First-principles data

- a free-standing (011) film of 8 cation layers cut from polar orthorhombic (Pca21) Hf0.5Zr0.5O2, polar axis c, Hf and Zr in alternate planes, 1×2 cell, with 1 × (F⁻ added on the positive face and O replaced by F on the negative face) per 75 Å² cell: one-shot HSE06 on r2SCAN+rVV10 orbitals and geometries (remark: not checked against measurements; includes the effect of the field from its faces' net charge; the bare film is only metastable) energy change from the bare film (per pair of charges put on the faces, taking up HF and giving off H2O, negative if favorable) -4.494 eV
- freestanding (101)-oriented tetragonal HfO2 (P42/nmc) thin film with a thickness of 5 cation layers, both surfaces with 1 × (2 F in place of one O) per 45 Å² cell each, indexed to a 3.6 Å × 3.6 Å × 5.2 Å cell: LDA on r2SCAN+rVV10 geometries (remark: not checked against measurements; the bare film is only metastable; it may have no barrier to the lower form; only metastable) energy change from the bare film (per O replaced by 2 F, taking up HF and giving off H2O, negative if favorable) -2.614 eV
- Pca2_1 ZrO2 (011) slab in vacuum (8 cation layers), polar axis along c, 3 H2O adsorbed on each surface per 38 Å² cell: one-shot HSE06 on r2SCAN+rVV10 orbitals and geometries (remark: the same calculation in r2SCAN+rVV10 missed its lab check; includes the effect of the field from its faces' net charge; the bare film is only metastable) energy change from the bare film (per H2O taken up, negative if favorable) -1.189 eV